Computed values

HSE06 on r2SCAN geometries gives an In atom (bonded to 6 O; 3.39 Å from the defect) at interstitial H (charge -1; as a hydroxyl; nearest metals Zn at 2.6 Å, In at 2.6 Å, In at 2.7 Å, Ga at 3.0 Å and In at 3.4 Å) in a-InGaZnO₄ (cooling rate 270 K/ps) (remark: such values missed their lab check, which had only other elements; a learned potential made the glass; metals trap two of the electrons, and in HSE06 such forms are almost never as stable as charge +1) a QCC C_Q for In-115 of -98 MHz.